Crystal, Symmetry, Case, Functional, Remark, Result
ordered In0.5Al0.5P, "P-4m2, #115", "neutral v_P defect, 32-atom cell", DFT (PBE), "doubtful: the moment doesn't fit the electron count, so bands are partly filled on this k-mesh", net spin magnetisation per cell 0.778 Bohr magnetons; maximum atom-resolved spin moment 0.052 Bohr magnetons
(110)-oriented antifluorite disodium selenide surface, -, 4.8 Å film, DFT-LDA, -, theoretical min. direct gap 2.116 eV
CsKSiF6, F-43m, "(110) surface, 12.1 Å film", DFT (PBEsol), -, surface energy σ 0.12 J/m^2
Ca6N2SbAs, "Fm-3m, #225", -, DFT (PBE), -, electron effective mass m* 0.21 m0
(010)-oriented ordered In0.5Ga0.5N surface, "Cm, #8", 15.1 Å film, DFT (PBEsol), -, ionization potential (IP) 5.55 eV
B2 GaNi, -, "Cu_Ni defect, 1 in 16", DFT (PBE), -, electronic DOS in a window of about ±0.4 eV centered on the Fermi energy 0.454 states/eV per atom
BiNbCl, "P3m1, #156", "two-dimensional structure, 3 layers", DFT-LDA, doubtful, work function 4.11 eV
ordered Sc0.8In0.2N, "R-3m, #166", "neutral In_Sc defect (site 2 of 2), 30-atom cell, from the pure elements", r2SCAN meta-GGA, -, ΔE_f 4.63 eV
monoclinic hafnium(IV) oxide, -, "Bi_Hf defect, 1 in 8", DFT-LDA, -, net spin magnetisation per cell 0.957 Bohr magnetons; maximum atom-resolved spin moment 0.163 Bohr magnetons
SnGe2N4, P21/m, -, DFT-LDA, -, highest Gamma-point phonon wavenumber of the calculated cell 897.7 cm-1; ΔH_mix relative to Sn3N4 (P63/m) and Ge3N4 (P63/m) 35.85 meV/atom
lithium bisulfide, "Ama2, #40", "neutral Li_i defect, 48-atom cell, from the pure elements", PBE+rVV10L, doubtful: it includes the strain energy of another functional's geometry, ΔE_f 0.95 eV
ordered Cd0.5Zn0.5Te, "P3m1, #156", "Cu_Cd defect (site 3 of 3), 1 in 9", DFT (PBEsol), -, lattice parameter along the a axis 4.400 Å; cell parameter along the c axis 21.75 Å; mean dopant–neighbour distance over the 4 closest atoms 2.543 Å; change in cell volume per atom -2.147 %
SnGeSe3S, "Pm, #6", -, optB88-vdW, -, ΔH_mix relative to SnGeSe4 (P2/m) and SnGeS4 (P2/m) 11.20 meV/atom
(010)-oriented AlBNP surface, "Cm, #8", 7.7 Å film, DFT (PBEsol), -, ionization potential (IP) 4.53 eV
HfZrGe2O8, Pm, -, WC, -, hole effective mass (harmonic mean over directions) 1.792 m0
Mo2Ta3Zr3Si4, "Amm2, #38", -, DFT (PBEsol), -, lattice parameter along the a axis 5.108 Å; b 8.665 Å; cell parameter along the c axis 8.865 Å
(100)-oriented Al2CuAg surface, "Imm2, #44", 5.8 Å film, PW91, -, work function 3.87 eV
Pb3GeSn2, P3m1, "(11-20) surface, 7.1 Å film", WC, -, ionization potential (IP) 4.04 eV
ordered W0.5Mo0.5B2, "P-6m2, #187", -, PET-OMAD-S (machine-learned potential), -, Hill-averaged shear modulus G_H 208.6 GPa; E_VRH 507.9 GPa; elastic stiffness coefficient c11 545.6 GPa; elastic stiffness coefficient c12 140.2 GPa; elastic stiffness coefficient c13 174.8 GPa; elastic stiffness coefficient c33 639.7 GPa
(100)-oriented magnesium metagermanate surface, "C2/m, #12", 6.2 Å film, DFT (PBEsol), -, electron affinity (EA) 4.28 eV
(0001)-oriented hexagonal tantalum disilicide surface, -, 13.1 Å film, PET-MAD-S 1.6 (machine-learned potential), -, surface energy σ 2.25 J/m^2
Hg2Cd2SSe3, "Pm, #6", -, r2SCAN meta-GGA, doubtful: it includes the strain energy of another functional's geometry, formation energy -0.52 eV/atom
Au, Fm-3m, "(111) surface, 7.1 Å film", r²SCAN+D3(BJ), -, electronic DOS in a window of about ±0.2 eV centered on the Fermi energy 0.292 states/eV per atom
Mo3NbS4Se4, "Pm, #6", "Sb_Se defect (site 1 of 4), 25% Sb", GFN1-xTB (tight binding), doubtful: it relaxed to a cell whose proportions differ from the given one's by over 8%, electronic DOS in a window of about ±0.4 eV centered on the Fermi energy 0.462 states/eV per atom